* unsupported (-101) nanosheet comprising 8 cationic layers of m-Hf0.5Zr0.5O2 (P21/c), alternating Hf/Zr layers, coverage of 1 HCl per 35 Å² surface cell on each side: r2SCAN on r2SCAN+rVV10 geometries (remark: not checked against measurements) specific surface energy (mean of both faces, relative to the crystal and free HCl at 0 K) 0.49 J/m², formation energy relative to monoclinic P21/c bulk and gas-phase HCl at 0 K 134.7 meV per cation, energy of adsorption on the initially bare film, per HCl (negative when energetically favoured) -2.263 eV
* cobalt monosilicide (310) (P213, #198), outer planes as cut: Co/Si/Si/Co at depths of 0.0/0.1/0.3/0.5 Å: r2SCAN+rVV10//rev-vdW-DF2 (remark: not checked against measurements) vacuum work function 4.74 eV [expt.: CoSi (P213): work function 4.87 eV (polycrystal)]
* bare NiAl(110), C atom (in CO; bonded to O, and to Ni of the surface) of reacted Ni(CO)4 (split into C3NiO3 (on Al and Ni) and CO (on Ni)), coverage 1.08 per nm²: r2SCAN+rVV10 (remark: other products may be lower) interatomic distance between bonded C and O atoms 1.15 Å, C–Ni(surf) bond length 1.75 Å, vertical position with respect to the top non-H surface atom prior to adsorption 1.8 Å
* the reaction CH3CH2NHCH3* → CH3CHNHCH3* + H* on Ni/Si-terminated NiSi(111): optB88-vdW//rev-vdW-DF2 (remark: the same calculation in rev-vdW-DF2 missed its lab check; a much lower path may exist; no saddle was found on the path) activation energy along the proposed path, from the adsorbed reactant 1.25 eV, E_max(proposed path) − E(gas-phase reactant) -0.35 eV
* Ag segregated at the Σ9 (221)[1-10] symmetric tilt grain boundary in bcc Mo, Mo-site substitution at the site of greatest compression, GB area per solute 0.89 nm²: r²SCAN (remark: this method missed its lab check) solute binding energy relative to a substitutional site in bulk Mo, negative if bound -0.98 eV
* Σ11 (332)[1-10] symmetric tilt grain boundary in CsCl-type RhAl: r²SCAN minimum Al-Al internuclear distance 2.55 Å, shortest Al-Rh contact 2.45 Å, minimum Rh-Rh internuclear distance 2.92 Å
* melt-quenched amorphous InGaZnO4 (quench rate 270 K/ps), O atom (bonded to 3 Ga at 1.88 to 1.91 Å), quenched sample no. 2, free of defects: LAK on r2SCAN geometries (remark: such values missed their lab check; a learned potential made the glass) nuclear quadrupole coupling constant C_Q of ¹⁷O 4.86 MHz
* isolated neutral Mn–Ga atom pair, lowest-lying electronic state obtained: scalar-relativistic r2SCAN HOMO energy at 2 Å -4.07 eV, HOMO energy at 2.2 Å -4.15 eV
* otherwise H-passivated Si(001)-(2×1) surface, band of the rock of GeH3 bonded to Ge (2 modes per cell) at the reacting site after the step GeH4(g) → GeH3* + H* (at the two atoms of one dimer (bare Ge and bare Ge)), computational cell 2.4 nm² in area: rev-vdW-DF2 (remark: the product may have lower forms) harmonic vibrational frequency (intensity-weighted average) 439 1/cm
* a free-standing (001) film of 6 cation layers cut from monoclinic (P21/c) ZrO2, bare: PBEsol on r2SCAN+rVV10 geometries (remark: not checked against measurements) specific surface energy (mean of both faces) 1.55 J/m², energy with respect to the bulk monoclinic (P21/c) phase 432.0 meV per cation, absolute difference in E_vac between the top and bottom surfaces 0.00 eV
* the reaction MoO2Cl2* → MoOCl2* + O* on Si-terminated Mo3Si(110): RPBE//rev-vdW-DF2 (remark: this method puts whole depositions too far uphill) ΔE_rxn (species adsorbed separately) -0.20 eV
* Cu (Fm-3m), solute W on the (100) surface, unreconstructed, with the step along [011], on the vicinal (9 -1 1) surface with terraces 11.4 Å wide, one W per 7.6 Å of step: GGA-PBEsol (remark: not checked against measurements) step binding energy (most stable step site vs. most stable terrace site, positive if the step is favored) 0.74 eV, change in step energy per unit length on moving W from the terrace to the step -98 meV/Å, log10 enrichment factor of the preferred step site over the preferred terrace site from dilute-limit Boltzmann statistics at 25 °C 12.5, log10 enrichment factor of the preferred step site over the preferred terrace site from dilute-limit Boltzmann statistics at 200 °C 7.9, log10 enrichment factor of the preferred step site over the preferred terrace site from dilute-limit Boltzmann statistics at 400 °C 5.6
* 2H-MoS2 (space group P63/mmc) doped with 2.3×10²¹ cm⁻³ rhenium occupying 12.5% of the molybdenum sites, bulk layered structure, periodically repeated neutral impurities, r2SCAN+rVV10 lattice of the pure host, spin-orbit coupling not included: HSE06 on r2SCAN+rVV10 geometries (remark: not checked against measurements; the sampled k-points may miss some valleys) ε_F − ε_c for the undoped host with a jellium background at matched electron concentration 0.184 eV
* Au_3 supported on the 0.25 ML (2×2) phase of hcp-bound O on Ru(0001), not reacted with the substrate: r2SCAN+rVV10 (remark: this method missed its lab check; the slab's magnetism may be an artefact) energy of the heaped or upright form less the flat-lying form 0.55 eV
* gaseous SnFBr2, name: dibromofluorotin: binary-encounter-Bethe (BEB) theory on Hartree-Fock orbitals with an ωB97M-V threshold (remark: not checked against measurements) total ionisation cross section σ_ion for 70 eV electrons 11.6 Å², total ionisation cross section σ_ion for 100 eV electrons 11.0 Å², total ionisation cross section σ_ion for 200 eV electrons 8.54 Å², total ionisation cross section σ_ion for 500 eV electrons 4.93 Å², total ionisation cross section σ_ion for 1000 eV electrons 2.97 Å²
* single Cu adatom on the Ta_0.75Ru_0.25 top layer of Ta(110): RPBE (remark: not checked against measurements; the added element's arrangement is assumed) hopping diffusion barrier E_hop along the lowest-barrier direction 0.378 eV